[r2SCAN+rVV10] bare Co(0001), reaction Hf(NMe2)4 → C8H23HfN4* + H* (by C-H scission; Hf(NMe2)4 = tetrakis(dimethylamido)hafnium) at a full inhibitor layer of 3-hexyne (bound by hexyne → C6H9* + ½ H2; 3.4 per nm²), less one molecule per cell,, 1.47 nm² cell (remark: not checked against measurements): energy of the transition state with respect to the separated reactants = 0.16 eV, activation barrier from the adsorbed state = 1.04 eV, reaction energy before product desorption, relative to the separated reactants = -0.55 eV
[rev-vdW-DF2 on r2SCAN+rVV10 geometries] ZrO2 in the amorphous state, reaction Zr-O + H2O → Zr-OH + H-O of one molecule with one Zr-O bond, attack on Zr bonded to 7 O, cleaving one typical 2.05 Å bond to O that links 3 Zr, at 98° and 140° to that bond (remark: barely checked against measurements; a learned potential made the glass; other bonds change too; probably about 0.2 eV too low, to judge by coupled cluster on molecules; the search is unsure in glasses with a metal; the attacked bond doesn't fully break): energy of the transition state with respect to the separated reactants (free molecule and glass) = 1.72 eV, transition-state energy above the molecule's lowest state beside the bond = 0.17 eV
[r2SCAN+rVV10] bare Mo(110), reaction TiCl4 → TiCl2* + Cl* + Cl* (in which further bonds part too), 1.12 nm² cell (remark: this method missed its lab check on barriers; a higher saddle may lie on the way; an unconfirmed saddle; the saddle may be that of another motion): energy of the transition state with respect to the separated reactants = -4.06 eV, max ΔE‡ from a minimum on the path = 0.00 eV
[optB88-vdW//r2SCAN+rVV10] amorphous Si3N4 with surface densities of 4.3 NH2 and 4.3 NH per nm², reaction [C2H3O2]* + MoO2Cl2 → Cl* + [C2H3O2]MoO2Cl at a full inhibitor layer of acetic acid (bound by AcOH + NH2* → C2H3O2* + NH3; 4.3 per nm²), lateral cell area: 1.16 nm² (remark: not checked against measurements; from a constrained structure, not a true saddle; its edge-sharing tetrahedra may be unusually reactive; one patch of a glass that a learned potential made; the slab has a lower form): energy of the transition state with respect to the separated reactants = 0.90 eV, activation barrier from the adsorbed state = 1.94 eV
[optB88-vdW//r2SCAN+rVV10] a-SiO2 with an OH site density of 4.1 sites/nm², reaction O-H* + Ru(EtCp)2 → O-Ru(EtCp)* + EtCpH (Ru(EtCp)2 = bis(ethylcyclopentadienyl)ruthenium) at a full inhibitor layer of (diethylamino)trimethylsilane (bound by SiMe3(NEt2) + H* → SiC3H9* + C4H11N; 2.8 per nm²), less one molecule per cell,, lateral cell area: 1.45 nm² (remark: not checked against measurements; one patch of a glass that a learned potential made; the slab has a lower form): energy of the transition state with respect to the separated reactants = 1.18 eV, activation barrier from the adsorbed state = 2.28 eV, reaction energy before product desorption, relative to the separated reactants = 0.38 eV, energy of the separated products relative to the separated reactants = 1.64 eV
[rev-vdW-DF2 on r2SCAN+rVV10 geometries] bridged organosilica glass (SiCOH) with 25% CH2 and 75% O bridges (simulated as Si32C16O48H32), reaction Si-O + HBr → Si-Br + H-O of one molecule with one Si-O bond, min. found across such bonds (remark: barely checked against measurements; the glass is a bond-switching model; probably about 0.2 eV too low, to judge by coupled cluster on molecules; the attacked bond doesn't fully break): energy of the transition state with respect to the separated reactants (free molecule and glass) = 0.75 eV
[r2SCAN+rVV10] amorphous Ta2O5 with 4.7 OH per nm², reaction [C5H7O2]* + MoCl5 → Cl* + [C5H7O2]MoCl4* at a full inhibitor layer of acetylacetone (enol) (bound by Hacac + OH* → C5H7O2* + H2O; 3.1 per nm²), 1.27 nm² cell (remark: not checked against measurements; a higher saddle may lie on the way; an unconfirmed saddle; one patch of a glass that a learned potential made; the slab has a lower form): energy of the transition state with respect to the separated reactants = 0.37 eV, activation barrier from the adsorbed state = 1.47 eV
[PBE0-D3(BJ) on r2SCAN+rVV10 geometries] amorphous fluorinated silicon oxide (SiOF) with 7 at.% fluorine (simulation cell Si36F8O68), reaction Si-F + HBr → Si-Br + HF of one molecule with one Si-F bond, averaged over 3 representative bonds (remark: barely checked against measurements; the glass is a bond-switching model; probably about 0.2 eV too low, to judge by coupled cluster on molecules): energy of the transition state with respect to the separated reactants (free molecule and glass) = 1.69 eV, transition-state energy above the molecule's lowest state beside the bond = 2.00 eV
[rev-vdW-DF2 on r2SCAN+rVV10 geometries] hydrogenated amorphous silicon carbonitride (a-SiCN:H, 39 at.% H, Si36N22C28H54 cell), reaction Si-C + NH3 → Si-NH2 + H-C of one molecule with one Si-C bond, min. found across such bonds (remark: barely checked against measurements; the glass is a bond-switching model; probably about 0.2 eV too low, to judge by coupled cluster on molecules): energy of the transition state with respect to the separated reactants (free molecule and glass) = 0.69 eV
[r2SCAN+rVV10] Cu2O(100) with 5.6 bridging OH per nm² (a model of copper's native oxide), reaction O-H* + HfCl4 → O-HfCl3* + HCl at a full inhibitor layer of butanethiol (bound by BuSH + OH* → C4H9S* + H2O; 5.6 per nm²), less one molecule per cell,, 1.43 nm² cell (remark: not checked against measurements): energy of the transition state with respect to the separated reactants = 0.43 eV, activation barrier from the adsorbed state = 0.85 eV, shift of the transition-state energy by the inhibitor, inhibited less uninhibited surface, each at its best site = 1.36 eV, reaction energy before product desorption, relative to the separated reactants = 0.31 eV, energy of the separated products relative to the separated reactants = 0.36 eV
[optB88-vdW//r2SCAN+rVV10] bare Cu(111), reaction [C5HF6O2]* + Ru(EtCp)2 → EtCp* + [C5HF6O2]Ru(EtCp)* (Ru(EtCp)2 = bis(ethylcyclopentadienyl)ruthenium) at a full inhibitor layer of hexafluoroacetylacetone (enol) (bound by Hhfac → C5HO2F6* + ½ H2; 2.7 per nm²), 1.48 nm² cell (remark: not checked against measurements; from a constrained structure, not a true saddle): energy of the transition state with respect to the separated reactants = 2.81 eV, activation barrier from the adsorbed state = 3.59 eV
[optB88-vdW//r2SCAN+rVV10] a-TiO2 with an OH site density of 4.1 sites/nm², reaction O-H* + Ru(tmm)(CO)3 → O-Ru(CO)3(tmm·H)* (Ru(tmm)(CO)3 = tricarbonyl(trimethylenemethane)ruthenium) at a full inhibitor layer of 3-hexyne (bound by hexyne + H* → C6H11*; 2.7 per nm²), less one molecule per cell,, lateral cell area: 1.46 nm² (remark: not checked against measurements; one patch of a glass that a learned potential made): energy of the transition state with respect to the separated reactants = 0.28 eV, activation barrier from the adsorbed state = 1.18 eV, shift of the transition-state energy by the inhibitor, inhibited less uninhibited surface, each at its best site = 0.18 eV, reaction energy before product desorption, relative to the separated reactants = -0.96 eV
[ωB97M-V//r2SCAN+rVV10] a-HfO2 with an OH site density of 6.7 sites/nm², reaction [C4H12NSi]* + Ru(tmm)(CO)3 → [C4H12NSi]Ru(tmm)(CO)2* + CO (Ru(tmm)(CO)3 = tricarbonyl(trimethylenemethane)ruthenium) at a full inhibitor layer of bis(dimethylamino)dimethylsilane (bound by SiMe2(NMe2)2 + H* → SiC4H12N* + C2H7N; 1.7 per nm²), less one molecule per cell,, lateral cell area: 1.19 nm² (remark: not checked against measurements; an unconfirmed saddle; one patch of a glass that a learned potential made): energy of the transition state with respect to the separated reactants = 1.47 eV, activation barrier from the adsorbed state = 2.44 eV
[rev-vdW-DF2//r2SCAN+rVV10] a-Al2O3 with an OH site density of 7.2 sites/nm², reaction O-H* + Hf(MeCp)2Me2 → O-Hf(MeCp)Me2* + MeCpH (Hf(MeCp)2Me2 = dimethylbis(methylcyclopentadienyl)hafnium), lateral cell area: 2.22 nm² (remark: r2SCAN+rVV10 missed its lab check on barriers; one patch of a glass that a learned potential made; the slab has a lower form): energy of the transition state with respect to the separated reactants = -0.01 eV
[optB88-vdW//r2SCAN+rVV10] Ru(0001) (clean surface), reaction Ru(C6H6)(chd) → C12H13Ru* + H* (by C-H scission; Ru(C6H6)(chd) = (benzene)(1,3-cyclohexadiene)ruthenium) at a full inhibitor layer of butanethiol (bound by BuSH → C4H9S* + ½ H2; 5.7 per nm²), lateral cell area: 1.57 nm² (remark: not checked against measurements; a surface atom is drawn up, over an unknown barrier; from a constrained structure, not a true saddle): energy of the transition state with respect to the separated reactants = 6.43 eV, activation barrier from the adsorbed state = 7.12 eV, shift of the transition-state energy by the inhibitor, inhibited less uninhibited surface, each at its best site = 8.89 eV
[rev-vdW-DF2//r2SCAN+rVV10] TiN (100), bare, reaction MoCl5 → MoCl4* + Cl* at a full inhibitor layer of butanethiol (bound by BuSH → C4H9S* + ½ H2; 5.6 per nm²), lateral cell area: 1.78 nm² (remark: not checked against measurements; other bonds change too; the inhibitors move aside, over an unknown barrier; the reference layer relaxed to a lower form; the top may be a constrained point on the way into the layer): energy of the transition state with respect to the separated reactants = 2.11 eV, shift of the transition-state energy by the inhibitor, inhibited less uninhibited surface, each at its best site = 6.94 eV
[r2SCAN on r2SCAN+rVV10 geometries] a-SiOCN containing 11 at.% H (Si40O40N18C10H14 cell), reaction Si-O + H2O → Si-OH + H-O of one molecule with one Si-O bond, for one reaction site picked to give a low-energy product, where O joining 2 Si at 172° is displaced from Si bonded to 3 O and 1 C, breaking a 1.67 Å bond (remark: barely checked against measurements; the glass is a bond-switching model; probably about 0.2 eV too low, to judge by coupled cluster on molecules): energy of the transition state with respect to the separated reactants (free molecule and glass) = 1.21 eV, transition-state energy above the molecule's lowest state beside the bond = 1.64 eV
[r2SCAN+rVV10] amorphous carbon-doped silicon oxide (SiCOH) with a methyl/Si molar ratio of one third (represented by Si30C10O55H30), reaction Si-O + HF → Si-F + H-O of one molecule with one Si-O bond, attack at the Si of one SiO4 unit, 1.62 Å bond taken as typical, leaving O shared by 2 Si with a bridging angle of 132° (remark: barely checked against measurements; the glass is a bond-switching model; probably about 0.2 eV too low, to judge by coupled cluster on molecules; the highest of 2 saddles): energy of the transition state with respect to the separated reactants (free molecule and glass) = 0.99 eV, transition-state energy above the molecule's lowest state beside the bond = 1.46 eV
[r2SCAN+rVV10] Mo native oxide, modeled as a-MoO3 with 4.1 OH/nm², reaction [C6H5N]H* + MoO2Cl2 → [C6H5N]MoO2Cl* + HCl at a full inhibitor layer of aniline (bound by aniline + OH* → C6H6N* + H2O; 2.7 per nm²), less one molecule per cell,, lateral cell area: 1.46 nm² (remark: not checked against measurements; a structure isn't fully relaxed; from a constrained structure, not a true saddle; one patch of a glass that a learned potential made): energy of the transition state with respect to the separated reactants = 0.52 eV, activation barrier from the adsorbed state = 1.61 eV
[rev-vdW-DF2//r2SCAN+rVV10] W(110) (clean surface), reaction HfCl4 → HfCl3* + Cl* at a full inhibitor layer of (dimethylamino)trimethylsilane (bound by SiMe3(NMe2) → SiC5H14N* + ½ H2; 2.0 per nm²), lateral cell area: 1.48 nm² (remark: not checked against measurements; the inhibitors move aside, over an unknown barrier; the top may be a constrained point on the way into the layer): energy of the transition state with respect to the separated reactants = 0.13 eV, shift of the transition-state energy by the inhibitor, inhibited less uninhibited surface, each at its best site = 2.75 eV
[PBE0-D3(BJ) on r2SCAN+rVV10 geometries] amorphous SiO2 with one OH group per six Si atoms (Si36O75H6 model), reaction Si-OH + HF → Si-F + H2O of one molecule with one Si-OH bond, at a 1.61 Å scissile bond chosen as representative, where the attacked silicon has 4 O ligands and the leaving oxygen binds 1 H and 1 Si at 119° to the bond (remark: barely checked against measurements; the glass is a bond-switching model; probably about 0.2 eV too low, to judge by coupled cluster on molecules; a higher saddle may lie on the way): energy of the transition state with respect to the separated reactants (free molecule and glass) = 0.79 eV, transition-state energy above the molecule's lowest state beside the bond = 1.15 eV
[r2SCAN on r2SCAN+rVV10 geometries] non-crystalline SiOₓ of composition x = 1.5 (Si44O66 cell), reaction Si-O + H2O → Si-OH + H-O of one molecule with one Si-O bond, min. found across such bonds (remark: barely checked against measurements; the glass is a bond-switching model; probably about 0.2 eV too low, to judge by coupled cluster on molecules): energy of the transition state with respect to the separated reactants (free molecule and glass) = 0.62 eV
[PBE0-D3(BJ) on r2SCAN+rVV10 geometries] phosphosilicate glass with one P to eight Si (modelled as Si32P4O74), reaction Si-O + HCl → Si-Cl + H-O of one molecule with one Si-O bond, mean over 3 typical bonds (remark: barely checked against measurements; the glass is a bond-switching model; probably about 0.2 eV too low, to judge by coupled cluster on molecules; at some sites a higher saddle may lie on the way): energy of the transition state with respect to the separated reactants (free molecule and glass) = 1.79 eV, transition-state energy above the molecule's lowest state beside the bond = 2.00 eV
[PBE0-D3(BJ) on r2SCAN+rVV10 geometries] a-SiOC (9 at.% C, H-free, Si42C10O64 supercell), reaction Si-O + H2 → Si-H + H-O of one molecule with one Si-O bond, attack at the Si of one SiO4 unit, 1.61 Å bond taken as typical, leaving O shared by 2 Si with a bridging angle of 121° (remark: barely checked against measurements; the glass is a bond-switching model; probably about 0.2 eV too low, to judge by coupled cluster on molecules; the attacked bond doesn't fully break): energy of the transition state with respect to the separated reactants (free molecule and glass) = 2.14 eV, transition-state energy above the molecule's lowest state beside the bond = 2.30 eV
[rev-vdW-DF2 on r2SCAN+rVV10 geometries] Si-rich hydrogenated amorphous silicon nitride (a-SiN:H, 13 at.% H, Si52N56H16 supercell), reaction Si-N + NH3 → Si-NH2 + H-N of one molecule with one Si-N bond, averaged over 3 representative bonds (remark: barely checked against measurements; the glass is a bond-switching model; probably about 0.2 eV too low, to judge by coupled cluster on molecules; many such bonds gave no path; at some sites the attacked bond doesn't fully break; at some sites it includes a lasting rearrangement of the glass; at some sites a higher saddle may lie on the way): energy of the transition state with respect to the separated reactants (free molecule and glass) = 2.51 eV
[RPBE//r2SCAN+rVV10] Si0.5Ge0.5(100)-(2×1) with its dimer atoms each bearing one Cl, etch step (*Ge)(*Si)SiCl2 + Cl(g) → (*Si)SiCl3 + *Ge• (Cl• breaking the Si-Ge back bond, from the Si side; once the site has reacted with 1 Cl2), lateral cell area of 1.22 nm² (remark: r2SCAN+rVV10 missed its lab check on barriers; includes the strain of a crowded layer; its electronic state is in doubt; one random arrangement of the alloy; semilocal DFT tends to lower or remove radicals' barriers; the saddle covers only a later part of the step; without the halogen atom's spin-orbit coupling): ETS − E_separated reactants = -0.99 eV
[r2SCAN+rVV10] amorphous WO3, OH coverage 4.1 nm⁻² (native WOx model), reaction Mo(C6H6)2 → Mo(C6H6)* + C6H6, lateral cell area: 1.46 nm² (remark: this method missed its lab check on barriers; a lower path may exist; a structure isn't fully relaxed; from a constrained structure, not a true saddle; may be too low, as electrons probably enter the slab's coarsely sampled conduction band; one patch of a glass that a learned potential made): energy of the transition state with respect to the separated reactants = -0.28 eV
[r2SCAN on r2SCAN+rVV10 geometries] HfSiO4 in the amorphous state, reaction Hf-O + H2O → Hf-OH + H-O of one molecule with one Hf-O bond, at one 2.01 Å bond selected for a low transition-state energy, attacked Hf coordinated by 6 O, leaving O by 1 Si and 1 Hf, Hf–O–Si angle 103° (remark: barely checked against measurements; a learned potential made the glass; other bonds change too; probably about 0.2 eV too low, to judge by coupled cluster on molecules; the search is unsure in glasses with a metal; the attacked bond doesn't fully break): energy of the transition state with respect to the separated reactants (free molecule and glass) = -0.54 eV
[rev-vdW-DF2//r2SCAN+rVV10] bare NiAl(110), reaction Hf(NMe2)4 → Hf(NMe2)3* + NMe2* (Hf(NMe2)4 = tetrakis(dimethylamido)hafnium) at a full inhibitor layer of aniline (bound by aniline → C6H6N* + ½ H2; 4.3 per nm²), 0.92 nm² cell (remark: not checked against measurements; from a constrained structure, not a true saddle; its electronic state is in doubt; the inhibitors move aside, over an unknown barrier): energy of the transition state with respect to the separated reactants = 4.26 eV, activation barrier from the adsorbed state = 4.94 eV, shift of the transition-state energy by the inhibitor, inhibited less uninhibited surface, each at its best site = 5.67 eV